Calculated properties

r2SCAN+rVV10 run on a-HfO2 with OH coverage of 6.7 nm⁻², C atom (bonded to 3 H and O) of intact adsorbed MeOH, 0.84 nm⁻² coverage (remark: one small patch, and a learned potential made the glass) finished: bond length C-H = 1.09 Å, bond length C-O = 1.43 Å, height above the adsorbate-free surface's top heavy atom = -0.6 Å
r2SCAN+rVV10 run on pristine Mo(110), C atom (bonded to 2 H, O and C) of intact adsorbed EtOH, 0.89 nm⁻² coverage finished: bond length C-H = 1.09 Å, bond length C-O = 1.47 Å, bond length C-C = 1.50 Å, height above the adsorbate-free surface's top heavy atom = 3.1 Å
r2SCAN+rVV10 run on Ru(0001) slab with an ordered (2×2) overlayer of O adatoms in threefold hcp positions (¼ monolayer), C atom (bonded to 3 H and S) of intact adsorbed MeSH, 0.99 nm⁻² coverage finished: bond length C-H = 1.09 Å, bond length C-S = 1.82 Å, height above the adsorbate-free surface's top heavy atom = 2.2 Å
r2SCAN run on low quartz (silica), hydrogen–carbon complex (H_i–C_O), q = -1, point group C1 finished: bond length C-H (at the defect) = 1.085 Å, net spin moment = 0 μB
r2SCAN+rVV10 run on H/Si0.5Ge0.5(100)-(2×1) with two H per dimer, one on each atom, C atom (in C5H11O2; bonded to H, 2 O and C) of reacted tBuCOOH (turned into C5H11O2 (with H from the slab, on Si)), 0.82 nm⁻² coverage (remark: one random arrangement of the alloy; other products may be lower) finished: bond length C-H = 1.10 Å, shortest bond length C-O = 1.40 Å, longest bond length C-O = 1.42 Å, bond length C-C = 1.54 Å, height above the adsorbate-free surface's top heavy atom = 2.6 Å
r2SCAN+rVV10 run on pristine RuAl(110), C atom (bonded to H and 2 C) of intact adsorbed aniline, 1.00 nm⁻² coverage finished: bond length C-H = 1.10 Å, shortest bond length C-C = 1.38 Å, longest bond length C-C = 1.46 Å, height above the adsorbate-free surface's top heavy atom = 2.1 Å
r2SCAN+rVV10 run on pristine Ir(111), C atom (bonded to 2 H and O, and to Ir of the surface) of intact adsorbed HCHO, 0.98 nm⁻² coverage (remark: at best metastable, as a reacted form is lower) finished: bond length C-H = 1.09 Å, bond length C-O = 1.42 Å, bond length C-Ir (to the surface) = 2.08 Å, height above the adsorbate-free surface's top heavy atom = 2.0 Å
r2SCAN+rVV10 run on gaseous (1,5-cyclooctadiene)(ethylcyclopentadienyl)iridium (Ir(EtCp)(cod)), C atom (bonded to H, 2 C and Ir; C-C 1.44 to 1.53 Å, C-Ir 2.11 Å; one of 4 alike), isolated gas-phase molecule finished: bond length C-H = 1.09 Å
r2SCAN+rVV10 run on bare Cu(111), C atom (bonded to H and 2 C, and to Cu of the surface; one of 2 alike) of intact adsorbed benzaldehyde, coverage 1.14 per nm² finished: bond length C-H = 1.08 Å, shortest bond length C-C = 1.40 Å, longest bond length C-C = 1.42 Å, bond length C-Cu (to the surface) = 2.28 Å, height above the adsorbate-free surface's top heavy atom = 2.3 Å
r2SCAN+rVV10 run on NH2/H-terminated Si(100)-(2×1) (one of each per dimer, all NH2 on the same side of the dimer row), C atom (in C9H24HfN3; bonded to 3 H and C; one of 3 alike) of the adsorbed product of the step N-H* + Hf(NEtMe)4 → N-Hf(NEtMe)3* + HNEtMe, 0.85 nm⁻² coverage (remark: the product may have lower forms) finished: bond length C-H = 1.09 Å, bond length C-C = 1.53 Å, height above the adsorbate-free surface's top heavy atom = 3.0 Å
r2SCAN+rVV10 run on clean α-Al2O3(0001), C atom (bonded to H, N and C; C-N 1.35 Å, C-C 1.40 Å) of intact adsorbed pyrrole, 0.73 nm⁻² coverage finished: bond length C-H = 1.08 Å, height above the adsorbate-free surface's top heavy atom = 2.4 Å
r2SCAN+rVV10 run on pristine Rh(111), C atom (bonded to H and 2 C, and to Rh of the surface; one of 2 alike) of intact adsorbed thiophene, 1.01 nm⁻² coverage (remark: at best metastable, as a reacted form is lower) finished: bond length C-H = 1.08 Å, shortest bond length C-C = 1.43 Å, longest bond length C-C = 1.46 Å, bond length C-Rh (to the surface) = 2.19 Å, height above the adsorbate-free surface's top heavy atom = 2.2 Å
r2SCAN+rVV10 run on bare W(110), C atom (in C4H9S; bonded to 3 H and C) of reacted BuSH (split into C4H9S (on W) and H (on W)), coverage 0.88 per nm² (remark: other products may be lower) finished: bond length C-H = 1.09 Å, bond length C-C = 1.52 Å, height above the adsorbate-free surface's top heavy atom = 3.9 Å
r2SCAN+rVV10 run on pristine TiN(100), C atom (bonded to H, C and S, and to Ti of the surface; one of 2 alike) of intact adsorbed thiophene, 0.86 nm⁻² coverage finished: bond length C-H = 1.09 Å, bond length C-C = 1.47 Å, bond length C-S = 1.85 Å, bond length C-Ti (to the surface) = 2.27 Å, height above the adsorbate-free surface's top heavy atom = 2.2 Å
r2SCAN+rVV10 run on hydroxylated monoclinic ZrO2(-111) surface (4.5 bridging OH/nm²), C atom (in CH3O3S; bonded to 3 H and S) of reacted MeSO3H (split into CH3O3S (on Zr) and H (on O)), 0.75 nm⁻² coverage (remark: other products may be lower) finished: bond length C-H = 1.09 Å, bond length C-S = 1.76 Å, height above the adsorbate-free surface's top heavy atom = 2.8 Å
r2SCAN+rVV10 run on clean amorphous InGaZnO4, C atom (in CH3; bonded to 3 H, and to In of the surface) of reacted ZnMe2 (split into CH3Zn (on O) and CH3 (on In)), 0.86 nm⁻² coverage (remark: one small patch, and a learned potential made the glass; other products may be lower) finished: bond length C-H = 1.09 Å, bond length C-In (to the surface) = 2.14 Å, height above the adsorbate-free surface's top heavy atom = 1.0 Å